Calculations on the pre-reactive complex for gas-phase ligand exchange between VCl4 and Zn(C2H5)2 to form V(C2H5)Cl3 and Zn(C2H5)Cl (spin multiplicity 2) with ωB97X-D3(BJ) yield a scissile V–Cl bond distance of 2.13 angstrom, a Mayer bond order of the V–Cl bond broken in the reaction of 1.16, a scissile Zn–C bond distance of 1.96 angstrom, a Mayer bond order of the Zn–C bond broken in the reaction of 0.97, a d(V–C) for the bond formed by the reaction of 3.85 angstrom and a Mayer bond index of the V-C bond that the reaction creates of 0.00.